According to PBEsol, Sc2RuAgC [P4/mmm] (remark: without LO-TO splitting) has a maximum zone-center phonon frequency (no LO-TO splitting) of 772 cm-1.